compound	symmetry	case	functional	remark	surface energy [J/m2]
(112̄0) NiAgCu₄Al₂ surface	R3m	d_slab = 8.3 Å	EAM (force field)	-	1.29
(100) Ti₃TaW₄ surface	Cmm2	d_slab = 7.9 Å	HISS	doubtful: it includes the strain energy of another functional's geometry	3.11